Simulation summary

a-InGaZnO$_4$ terminated by OH at an areal density of 6.9 nm⁻², band of the torsion of CH3 bonded to C (2 modes per cell) at the reacting site before the step O-H* + O-SiH2(NHtBu)* → (O)2SiH2* + tBuNH2 (earlier: SiH2(NHtBu)2 binds at O-H and loses NHtBu as tBuNH2), 1.2 nm² supercell; GGA-PBEsol (remark: such values missed their lab check in r2SCAN+rVV10; one small patch, and a learned potential made the glass); mean harmonic wavenumber weighted by IR intensity: 270 cm-1
HfSiO4 (I41/amd), P on Si's site next to Y on Hf's site, charge 0, C2v symmetry, local vibrational mode: the only one; PBEsol at r²SCAN's lattice (remark: its lab check passed, but had no case like this; may lie within the host's longitudinal optical band); harmonic vibrational frequency: 1116 cm-1
HfO2 (Pca21), Ti on Hf's site next to interstitial H, charge +2, C1 symmetry, local vibrational mode: the 2nd highest of 3, a bend or wag of H across its bond to O; HSE06 at r²SCAN's lattice; harmonic vibrational frequency: 992 cm-1
ZnTe (F-43m), Al on Zn's site next to P on Te's site, charge 0, C3v symmetry, local vibrational mode: the 2nd highest of 6 found about its light atoms, 2-fold degenerate; RPBE at r²SCAN's lattice (remark: the defect has a further local mode, which wasn't calculated; further local modes may be missing); harmonic wavenumber for a supercell of 64 lattice sites with single-k-point sampling: 326 cm-1